ZnGeTeO6 (P312); r2SCAN meta-GGA; average QTAIM atomic volume of Zn 9.3 Å^3; average QTAIM atomic volume of Ge 6.0 Å^3; average QTAIM atomic volume of Te 8.4 Å^3; average QTAIM atomic volume of O 12.2 Å^3
Zr2TaMo3 (R-3m); r2SCAN meta-GGA; average QTAIM atomic volume of Zr 15.2 Å^3; average QTAIM atomic volume of Ta 19.5 Å^3; average QTAIM atomic volume of Mo 20.8 Å^3
Nd4Re2O11 (P4_2/n); r2SCAN meta-GGA; average QTAIM atomic volume of Nd 16.2 Å^3; average QTAIM atomic volume of Re 9.8 Å^3; average QTAIM atomic volume of O 13.0 Å^3
CdZnS2 (Pmn21); r2SCAN meta-GGA; average QTAIM atomic volume of Cd 19.8 Å^3; average QTAIM atomic volume of Zn 13.6 Å^3; average QTAIM atomic volume of S 27.9 Å^3
LiTl2CdBr5 (Cmc21); r²SCAN+rVV10; average QTAIM atomic volume of Li 3.8 Å^3; average QTAIM atomic volume of Tl 30.7 Å^3; average QTAIM atomic volume of Cd 17.4 Å^3; average QTAIM atomic volume of Br 36.6 Å^3
LaNiGa (Pnma); r2SCAN meta-GGA; average QTAIM atomic volume of La 22.0 Å^3; average QTAIM atomic volume of Ni 17.4 Å^3; average QTAIM atomic volume of Ga 19.3 Å^3
TlHBr (Immm); r²SCAN+rVV10; average QTAIM atomic volume of Tl 32.9 Å^3; average QTAIM atomic volume of H 8.0 Å^3; average QTAIM atomic volume of Br 38.1 Å^3
Zr2GaSn (P21/m); r2SCAN meta-GGA; average QTAIM atomic volume of Zr 16.9 Å^3; average QTAIM atomic volume of Ga 22.4 Å^3; average QTAIM atomic volume of Sn 28.1 Å^3
Y4Te3S (Cmmm); r²SCAN+rVV10; average QTAIM atomic volume of Y 16.9 Å^3; average QTAIM atomic volume of Te 39.9 Å^3; average QTAIM atomic volume of S 28.8 Å^3
Fe(NH3)2PO4 (P2_1/c); r²SCAN+U; average QTAIM atomic volume of Fe 7.8 Å^3; average QTAIM atomic volume of P 2.8 Å^3; average QTAIM atomic volume of O 15.2 Å^3; average QTAIM atomic volume of N 15.0 Å^3; average QTAIM atomic volume of H 3.3 Å^3
Na2SnF6 (P42/mnm); r2SCAN meta-GGA; average QTAIM atomic volume of Na 8.2 Å^3; average QTAIM atomic volume of Sn 9.3 Å^3; average QTAIM atomic volume of F 17.0 Å^3
SrLa2Co3O9 (P1); r²SCAN+U; average QTAIM atomic volume of Sr 15.2 Å^3; average QTAIM atomic volume of La 17.0 Å^3; average QTAIM atomic volume of Co 6.9 Å^3; average QTAIM atomic volume of O 11.2 Å^3
NaAg2AlF6 (R-3); r2SCAN meta-GGA; average QTAIM atomic volume of Na 7.4 Å^3; average QTAIM atomic volume of Ag 18.6 Å^3; average QTAIM atomic volume of Al 3.0 Å^3; average QTAIM atomic volume of F 12.7 Å^3
KBr2F (P4/mmm); r²SCAN+rVV10; average QTAIM atomic volume of K 20.8 Å^3; average QTAIM atomic volume of Br 34.3 Å^3; average QTAIM atomic volume of F 15.2 Å^3
Rb3InNp3S8 (R-3m); r²SCAN+rVV10; average QTAIM atomic volume of Rb 28.2 Å^3; average QTAIM atomic volume of In 16.0 Å^3; average QTAIM atomic volume of Np 20.4 Å^3; average QTAIM atomic volume of S 32.4 Å^3
La3PtIn3Ge2 (P-62m); r2SCAN meta-GGA; average QTAIM atomic volume of La 23.6 Å^3; average QTAIM atomic volume of Pt 26.6 Å^3; average QTAIM atomic volume of In 23.5 Å^3; average QTAIM atomic volume of Ge 28.3 Å^3